r2SCAN predicts that pyrochlore bismuth stannate(100) surface (No. 227) (outermost layer a half layer of Bi2Sn2, subsurface O) has a surface energy per unit area of 1.49 J m-2. r2SCAN predicts that the (100) surface of B11 ZrAg (P4/nmm) (ending in half a plane of ZrAg over ZrAg) has a surface energy per unit area of 1.85 J m-2. r2SCAN+U predicts that the (010) face of SnVO(PO4) (No. 2) (outermost layer a half layer of O, subsurface V) has a surface energy per unit area of 0.79 J m-2. r2SCAN gives LaPtZn3(101) surface (No. 63) (outermost layer a half layer of LaPtZn, subsurface Zn) a surface energy per unit area of 1.31 J m-2. r2SCAN+U gives the (111) surface of FeO (C2/c) (ending in O over 2 Fe) a surface energy per unit area of 0.87 J m-2. r2SCAN predicts that YPdGa2(110) surface (No. 63) (outermost layer Y, subsurface Pd) has a surface energy per unit area of 1.50 J m-2. r2SCAN gives Li3AuS2(011) surface (No. 72) (outermost layer a half layer of Li, subsurface S) a surface energy per unit area of 0.60 J m-2. r2SCAN predicts that the (100) surface of CaCu4P2 (P42/mnm) (ending in half a plane of Ca over Cu) has a surface energy per unit area of 1.24 J m-2. r2SCAN gives scheelite-type bismuth arsenate(001) surface (outermost layer 2 O, subsurface BiAs) a surface energy per unit area of 0.61 J m-2. r2SCAN gives barium metatantalate(100) surface (No. 55) (outermost layer O, subsurface O and O) a surface energy per unit area of 0.88 J m-2. r2SCAN+rVV10 predicts that the (001) surface of YAgBi2 (P4/nmm) (ending in half a plane of Bi over Y) has a surface energy per unit area of 0.76 J m-2. r2SCAN+rVV10 gives the (111) surface of rock-salt PbTe (Fm-3m) (ending in half a plane of Te over Pb) a surface energy per unit area of 0.60 J m-2.